PBE gives ordered GaAs0.2Sb0.8 (Imm2) a volume of 28.7 Å³ per atom. PBEsol predicts that Pt3NiGe2Si2 (Pm) (-3% biaxial strain in the (001) plane) has a volume of 14.4 Å³ per atom. PBE predicts that Nb5CrRu10C4 (P4/m) has a volume of 13.2 Å³ per atom. PBE predicts that MnFeC2O6 (R-3) (-1.5% biaxial strain in the (0001) plane) has a volume of 10.1 Å³ per atom. PBE predicts that PtNiGeSi (Pmn21) (+3% uniaxial strain along [010]) has a volume of 14.7 Å³ per atom. PBE gives MoCo3GeSi3 (R3) (at 4 GPa) a volume of 12.2 Å³ per atom. PET-OMAD-S+D3(BJ) (machine-learned potential) gives ordered Ga0.5Al0.5Sb (P3m1) (at 20 GPa) a volume of 22.3 Å³ per atom. MACE-MPA-0 (machine-learned potential) gives Li2Mn2PAs (P4mm) a volume of 14.4 Å³ per atom.